Q: What does HSE06 give for WBO4 [I41/a, no. 88]?
A: The calculated least direct gap is 2.88 eV.